We ran OFR2 on Ba3Zn2NiO6 (C2) (remark: doubtful: it includes the strain energy of another functional's geometry) and found that its energy of mixing from BaZnO2 and BaNiO2 in the P3121 structure is 13.41 meV/atom.